Compound, Space group, Method, Remark, Ratio of maximum to minimum directional lattice thermal conductivity at 300 K from the Boltzmann transport equation with HSE06, "min. principal κL (300 K, BTE, HSE06) [W/m·K]", Tr(κph)/3 at 300 K at the HSE06 level [W/m·K]
CaNiAs2O7, P21/c, Boltzmann equation in the hybrid HSE06, without scattering by spins, 1.35, 1.76, 2.02